Simulation summary

| Formula | Symmetry | System | Functional | Remark | Result |
|---|---|---|---|---|---|
| gaseous WOF4(py) | - | py: pyridine | PBE0-D3(BJ) | - | dipole moment of the molecule, μ 6.88 D; highest occupied molecular orbital (HOMO) energy -8.63 eV; computed H-L gap 5.75 eV; zero-point correction 274.0 kJ/mol; standard entropy S° at 298 K 456 J/(mol K); harmonic wavenumber of the strongest infrared band 663 1/cm |
| initially bare Cu(100), after adsorbing 15.8 O per nm² | - | 1.01 nm² cell | rev-vdW-DF2//r²SCAN+rVV10 | a rebuilt layer, which a real surface needn't reach; r2SCAN+rVV10 missed its lab check on level shifts; r2SCAN+rVV10's magnetism here may be an artefact | φ 5.86 eV; shift in work function (ΔΦ) caused by the surface modification 1.10 eV |
| HF adsorbed on hydroxylated anatase TiO2(001), with 4.7 terminal OH per nm² | - | coverage 0.78 per nm², intact | ωB97M-V//r²SCAN+rVV10 | not checked against measurements; the real surface's reconstruction is left out; at best metastable, as a reacted form is lower in r2SCAN+rVV10 | adsorbate binding energy Eb (more negative = stronger binding) -0.60 eV |
| densified a-SiO₂ | - | one HCl molecule | transition-state theory on PBE0-D3(BJ) on r²SCAN+rVV10 geometries | not checked against measurements; the glass is a bond-switching model; for the intact gas, which may also react with the glass; uncertain by an order of magnitude or more; a real film may be far more permeable; in some cells the top is approximate, as no saddle converged | log10 permeability in mol/(m s Pa) at 25 °C (dilute-gas limit, median of 5 cells) -54.6; log10 permeability in mol/(m s Pa) at 200 °C (dilute-gas limit, median of 5 cells) -40.4; log10 permeability in mol/(m s Pa) at 400 °C (dilute-gas limit, median of 5 cells) -33.1; log10 permeability in mol/(m s Pa) at 900 °C (dilute-gas limit, median of 5 cells) -25.7 |
| AlH₂(acac)/Rh(111) | - | acac: acetylacetonate | detailed balance with unit sticking on optB88-vdW//rev-vdW-DF2 | the same calculation in rev-vdW-DF2 missed its lab check on binding energies; some starts fell apart, so it may be short-lived | log₁₀ of the desorption rate coefficient in s⁻¹ at 200 °C -6.7; log₁₀ of the desorption rate coefficient in s⁻¹ at 300 °C -2.2; log₁₀ of the desorption rate coefficient in s⁻¹ at 400 °C 0.9 |
| amorphous In-Ga-Zn oxide (In:Ga:Zn = 3:1:2) | - | O atom (bonded to 1 In and 3 Zn at 1.96 to 2.07 Å), defect-free, quenched sample 5 | r²SCAN | such values missed their lab check; a learned potential made the glass | ¹⁷O quadrupole coupling constant (C_Q) -3.11 MHz; ηQ 0.83 |
| a-HfO₂ (6.7 OH/nm²) | - | (cyclopentadienyl)tris(dimethylamido)hafnium adsorbed on a full inhibitor layer of acetic acid (bound by AcOH + OH* → C2H3O2* + H2O; 6.7 per nm²), less one molecule per cell,, 1.19 nm² surface unit cell | transition-state theory on r²SCAN+rVV10 | not checked against measurements; a better pose may have been missed; one patch of a glass that a learned potential made; with estimated vibrations | molecular desorption activation energy from the local Arrhenius slope at 250 °C 0.67 eV; log10 of the pre-exponential for desorption of the adsorbed molecule without reaction, in s⁻¹, at 250 °C 19.1; log10 k_des (k_des in s⁻¹) for desorption of the intact molecule at 150 °C 11.1; log10 k_des (k_des in s⁻¹) for desorption of the intact molecule at 250 °C 12.6 |
| Mo₃Pt₂N | P4₁32, No. 213 | r2SCAN-relaxed structure | r²SCAN+SOC | - | product of bulk resistivity and electron mean free path, ρ₀λ, for constant mean free path 70.8 ×10⁻¹⁶ Ω m² |
| substitutional Ta on the W site in amorphous WSi₂ | - | mean of the per-site values | PBEsol on r²SCAN geometries | not checked against measurements; a learned potential made the glass | energy of substitution with Ta and W chemical potentials taken from the bulk elements -0.40 eV |
| amorphous Al2O3 with 7.2 OH per nm² | - | Mo(CO)6 adsorbed on a full inhibitor layer of 1-octanethiol (bound by OctSH + OH* → C8H17S* + H2O; 4.5 per nm²), less one molecule per cell,, 1.11 nm² cell | optB88-vdW//r²SCAN+rVV10 | not checked against measurements; one patch of a glass that a learned potential made; the slab has a lower form | adsorption energy for molecular (undissociated) adsorption, negative if favourable -0.61 eV |
| bare amorphous InGaZnO₄ substrate | - | surface In atom (bonded to 3 O, and to Ru of the adsorbate; 0.7 Å below the adsorbate-free surface's top heavy atom) beside intact adsorbed RuCp2, surface concentration Γ = 0.86 nm⁻² | PBEsol ΔSCF on r²SCAN+rVV10 geometries | its lab check passed, but had no case like this; one small patch, and a learned potential made the glass; its calibration, in a metal, may not carry over; a bond of the surface opens | In 3d5/2 XPS binding energy referred to the vacuum level of the surface before adsorption and calibrated to a single measured peak 449.89 eV |
| unimolecular decomposition of gaseous Ge(SH)⁻ to SH and the atomic anion Ge⁻ | - | - | ωB97M-V//ωB97X-D3(BJ) | not checked against measurements | energy change on dissociation at 0 K 3.07 eV |